Computed values

[r²SCAN-D4/SMD//B3LYP-D4] aqueous cleavage of the Si-C bond of Si(OH)3-CH=CH2 (a cluster model of a low-k film, as made or after a plasma) by HF, with 3 extra explicit water molecules and 1 M etchant, via an associative route (remark: this method missed its lab check; the change with temperature is unreliable): per-bond log10 TST rate (rate in s⁻¹) for 1 M etchant at T = 80 °C = -5.3
[PBE0-D3(BJ)/SMD//B3LYP-D4] aqueous cleavage of the B-N bond of B(NH2)(OH)-NHB(NH2)2 (a cluster model of boron nitride) by F⁻, with 3 extra explicit water molecules and 1 M etchant, via an associative route (remark: this method missed its lab check; the change with temperature is unreliable): per-bond log10 TST rate (rate in s⁻¹) for 1 M etchant at T = 80 °C = -2.6
[LC-ωPBE-D3(BJ)/SMD//B3LYP-D4] aqueous-phase Si–O hydrolysis of the borosilicate glass model Si(OH)3–OB(OH)2 with H3O⁺ as the acid, with 3 extra explicit water molecules and 1 M etchant, via an associative route (remark: this method missed its lab check; the change with temperature is unreliable; probably too high, as the hydronium must stay beside the bond): per-bond log10 TST rate (rate in s⁻¹) for 1 M etchant at T = 80 °C = -1.6, per-bond log10 TST rate (rate in s⁻¹) for 1 M etchant at T = 160 °C = -0.9
[LC-ωPBE-D3(BJ)/SMD//B3LYP-D4] aqueous cleavage of the Zn-O bond of Zn(OH)(H2O)2-OGa(OH)2(H2O) (a cluster model of an oxide of In, Ga, Zn or Sn, such as IGZO or ITO) by F⁻, 3 additional explicit water molecules, 1 M etchant, pathway in which the metal first binds the incoming group (remark: this method missed its lab check; the change with temperature is unreliable; the metal has fewer neighbors than in many solids, so may react far more easily than its film; the metal may hold too few waters; ωB97M-V's barriers on metals are below measured ones; forms with a further bridge, which can be much lower, were left out): per-bond log10 TST rate (rate in s⁻¹) for 1 M etchant at T = 80 °C = 5.6
[r²SCAN-D4/SMD//B3LYP-D4] wet-etch step in which aqueous Cl⁻ breaks the Sn-O bond of the SnO2 cluster model Sn(OH)3-OSn(OH)3, 3 additional explicit water molecules, 1 M etchant, pathway in which the metal first binds the incoming group (remark: this method missed its lab check; the change with temperature is unreliable; the metal has fewer neighbors than in many solids, so may react far more easily than its film; the metal may hold too few waters; ωB97M-V's barriers on metals are below measured ones; forms with a further bridge, which can be much lower, were left out): per-bond log10 TST rate (rate in s⁻¹) for 1 M etchant at T = 80 °C = 5.9
[PBE0-D3(BJ)/SMD//B3LYP-D4] aqueous cleavage of the Ti-N bond of Ti(OOH)(OH)2-NHTi(OH)3 (a cluster model of titanium nitride in peroxide) by HF2⁻, 3 additional explicit water molecules, 1 M etchant, pathway in which the metal first binds the incoming group (remark: this method missed its lab check; the change with temperature is unreliable; the metal has fewer neighbors than in many solids, so may react far more easily than its film; the metal may hold too few waters; ωB97M-V's barriers on metals are below measured ones; forms with a further bridge, which can be much lower, were left out): per-bond log10 TST rate (rate in s⁻¹) for 1 M etchant at T = 80 °C = 7.5
[PBE0-D3(BJ)/SMD//B3LYP-D4] the aqueous cleavage of the Ge-Si bond of Ge(OH)2F-SiH3 (a cluster model of SiGe) by HF2⁻, 3 further explicit waters, etchant at 1 mol/L, associative path (remark: this method missed its lab check; the change with temperature is unreliable; B3LYP-D4 and ωB97M-V disagree, so the saddle may be misplaced; ωB97M-V's barriers for Ge and SiGe are far above those from measured etch rates): per-bond log10 TST rate (rate in s⁻¹) for 1 M etchant at T = 80 °C = -11.9
[PBE0-D3(BJ)/SMD//B3LYP-D4] Si-O scission by HF2⁻ (aqueous, HSQ cluster model SiH(OH)2-OSiH3), with 3 extra explicit water molecules and 1 M etchant, via an associative route (remark: this method missed its lab check; the change with temperature is unreliable): per-bond log10 TST rate (rate in s⁻¹) for 1 M etchant at T = 80 °C = 5.2
[LC-ωPBE-D3(BJ)/SMD//B3LYP-D4] oxidative reaction of CH3C(O)OOH with the Si–Si linkage of the silicon model cluster Si(SiH3)(OH)F–SiH3 in aqueous medium, with 3 extra water molecules treated explicitly, 1 mol L⁻¹ etchant, oxidation via a multistep mechanism (remark: this method missed its lab check; the change with temperature is unreliable): per-bond log10 TST rate (rate in s⁻¹) for 1 M etchant at T = 80 °C = -0.2
[LC-ωPBE-D3(BJ)/SMD//B3LYP-D4] HF2⁻-mediated Si–Ge bond scission in the SiGe model cluster SiH2(OH)-GeH3 in water, with 3 extra explicit water molecules and 1 M etchant, via an associative route (remark: this method missed its lab check; the change with temperature is unreliable; ωB97M-V's barriers for Ge and SiGe are far above those from measured etch rates): per-bond log10 TST rate (rate in s⁻¹) for 1 M etchant at T = 80 °C = 1.2
[r²SCAN-D4/SMD//B3LYP-D4] the aqueous cleavage of the Si-N bond of Si(NHSiH3)(NH2)2-NH2 (a cluster model of silicon nitride) by acid hydrolysis with H3O⁺, 3 further explicit waters, etchant at 1 mol/L, associative path (remark: this method missed its lab check; the change with temperature is unreliable; ωB97M-V's Si-N barriers are far below those from measured etch rates): per-bond log10 TST rate (rate in s⁻¹) for 1 M etchant at T = 80 °C = 8.8, per-bond log10 TST rate (rate in s⁻¹) for 1 M etchant at T = 160 °C = 9.8
[LC-ωPBE-D3(BJ)/SMD//B3LYP-D4] HF2⁻-mediated Ge–Si bond scission in the SiGe model cluster GeH(SiH3)2-SiH3 in water, 3 extra explicit H2O, [etchant] = 1 M, direct route, no adduct (remark: this method missed its lab check; the change with temperature is unreliable; ωB97M-V's barriers for Ge and SiGe are far above those from measured etch rates): per-bond log10 TST rate (rate in s⁻¹) for 1 M etchant at T = 80 °C = -15.5
[LC-ωPBE-D3(BJ)/SMD//B3LYP-D4] Si-N bond breaking by HF(aq) plus H3O⁺(aq) in SiCN modeled as a Si(CH2SiH3)(OH)2-NHSiH3 cluster, associative reaction path, 1 M etchant as a preformed complex, 3 added explicit waters (remark: this method missed its lab check; the change with temperature is unreliable; ωB97M-V's Si-N barriers are far below those from measured etch rates): base-10 logarithm of the per-bond Eyring rate in s⁻¹ at 80 °C and a pre-associated etchant concentration of 1 mol L⁻¹ = 7.4
[r²SCAN-D4/SMD//B3LYP-D4] Si-H scission by H2O (aq., Si(SiH3)(SnH3)(OH)-H cluster for SiGeSn), microsolvated by 3 additional waters, in pure water, direct adduct-free channel (remark: this method missed its lab check; the change with temperature is unreliable): decadic logarithm of the Eyring–Polanyi rate per bond in s⁻¹ at 80 °C in neat water = -1.7, decadic logarithm of the Eyring–Polanyi rate per bond in s⁻¹ at 160 °C in neat water = -0.7
[r²SCAN-D4/SMD//B3LYP-D4] the aqueous oxidation of the Ge-Ge bond of GeH2(GeH3)-GeH3 (a cluster model of germanium) by H2O2 with H3O⁺, 3 further explicit waters, etchant at 1 mol/L, its parts already together, one-step oxidation (remark: this method missed its lab check; the change with temperature is unreliable; ωB97M-V's barriers for Ge and SiGe are far above those from measured etch rates): base-10 logarithm of the per-bond Eyring rate in s⁻¹ at 80 °C and a pre-associated etchant concentration of 1 mol L⁻¹ = -2.0
[ωB97M-V/C-PCM//B3LYP-D4] the aqueous cleavage of the Si-N bond of Si(NH2)3-NHSi(NH2)3 (a cluster model of silicon nitride) by water, 3 further explicit waters, in pure water, associative path (remark: this method missed its lab check; the change with temperature is unreliable; ωB97M-V's Si-N barriers are far below those from measured etch rates): decadic logarithm of the Eyring–Polanyi rate per bond in s⁻¹ at 80 °C in neat water = 0.1, decadic logarithm of the Eyring–Polanyi rate per bond in s⁻¹ at 160 °C in neat water = 0.8
[r²SCAN-D4/SMD//B3LYP-D4] wet-etch step in which aqueous F⁻ breaks the Al-O bond of the Al2O3 cluster model AlF2(H2O)-OAl(OH)2(H2O), 3 additional explicit water molecules, 1 M etchant, pathway in which the metal first binds the incoming group (remark: this method missed its lab check; the change with temperature is unreliable; the metal has fewer neighbors than in many solids, so may react far more easily than its film; the metal may hold too few waters; ωB97M-V's barriers on metals are below measured ones; forms with a further bridge, which can be much lower, were left out): per-bond log10 TST rate (rate in s⁻¹) for 1 M etchant at T = 80 °C = 7.9
[PBE0-D3(BJ)/SMD//B3LYP-D4] the aqueous cleavage of the Ge-Si bond of GeH2(SiH3)-SiH3 (a cluster model of SiGe) by acid hydrolysis with H3O⁺, 3 further explicit waters, etchant at 1 mol/L, direct path with no adduct (remark: this method missed its lab check; the change with temperature is unreliable; ωB97M-V's barriers for Ge and SiGe are far above those from measured etch rates): per-bond log10 TST rate (rate in s⁻¹) for 1 M etchant at T = 80 °C = -18.0, per-bond log10 TST rate (rate in s⁻¹) for 1 M etchant at T = 160 °C = -13.9
[PBE0-D3(BJ)/SMD//B3LYP-D4] aqueous-phase hydrolysis of the Ge-Sn linkage by water in the GeH2(OH)-SnH3 cluster representing GeSn, microsolvated by 3 additional waters, in pure water, direct adduct-free channel (remark: this method missed its lab check; the change with temperature is unreliable): decadic logarithm of the Eyring–Polanyi rate per bond in s⁻¹ at 80 °C in neat water = -5.5, decadic logarithm of the Eyring–Polanyi rate per bond in s⁻¹ at 160 °C in neat water = -3.5
[r²SCAN-D4/SMD//B3LYP-D4] Ga-O bond cleavage by H3PO4 in aqueous solution in Ga(OH)2(H2O)-OIn(OH)2(H2O) (a cluster model for In, Ga, Zn or Sn oxides such as IGZO or ITO), 3 additional explicit water molecules, 1 M etchant, pathway in which the metal first binds the incoming group (remark: this method missed its lab check; the change with temperature is unreliable; the metal has fewer neighbors than in many solids, so may react far more easily than its film; the metal may hold too few waters; ωB97M-V's barriers on metals are below measured ones; forms with a further bridge, which can be much lower, were left out): per-bond log10 TST rate (rate in s⁻¹) for 1 M etchant at T = 80 °C = 6.1, per-bond log10 TST rate (rate in s⁻¹) for 1 M etchant at T = 160 °C = 7.3
[PBE0-D3(BJ)/SMD//B3LYP-D4] cleavage of the Mo–O bond by HBr in water for the MoO2(OH)-OMoO2OH cluster model of MoO3, 3 additional explicit water molecules, 1 M preassociated etchant, incoming ligand binds to the metal first (remark: this method missed its lab check; the change with temperature is unreliable; the vibrations don't confirm a saddle; the metal has fewer neighbors than in many solids, so may react far more easily than its film; the metal may hold too few waters; ωB97M-V's barriers on metals are below measured ones; forms with a further bridge, which can be much lower, were left out): base-10 logarithm of the per-bond Eyring rate in s⁻¹ at 80 °C and a pre-associated etchant concentration of 1 mol L⁻¹ = 6.0
[r²SCAN-D4/SMD//B3LYP-D4] wet-etch step in which aqueous F⁻ breaks the Ge-O bond of the GeO2 cluster model Ge(OH)F2-OGe(OH)3, with 3 extra explicit water molecules and 1 M etchant, via an associative route (remark: this method missed its lab check; the change with temperature is unreliable): per-bond log10 TST rate (rate in s⁻¹) for 1 M etchant at T = 80 °C = 9.9
[r²SCAN-D4/SMD//B3LYP-D4] the aqueous cleavage of the Hf-N bond of Hf(OH)3-NHHf(OH)3 (a cluster model of the oxidised surface of a nitride of Hf) by water, 3 further explicit waters, in pure water, hydrolysis (remark: this method missed its lab check; the change with temperature is unreliable; the metal has fewer neighbors than in many solids, so may react far more easily than its film; the metal may hold too few waters; ωB97M-V's barriers on metals are below measured ones; forms with a further bridge, which can be much lower, were left out): decadic logarithm of the Eyring–Polanyi rate per bond in s⁻¹ at 80 °C in neat water = 6.2, decadic logarithm of the Eyring–Polanyi rate per bond in s⁻¹ at 160 °C in neat water = 7.6
[ωB97M-V/C-PCM//B3LYP-D4] H3PO4-promoted aqueous hydrolysis of the Si-Si bond of Si(SiH3)2(OH)-SiH3 (Si cluster model), 3 extra explicit H2O, [etchant] = 1 M, direct route, no adduct (remark: this method missed its lab check; the change with temperature is unreliable): per-bond log10 TST rate (rate in s⁻¹) for 1 M etchant at T = 80 °C = -8.0, per-bond log10 TST rate (rate in s⁻¹) for 1 M etchant at T = 160 °C = -6.1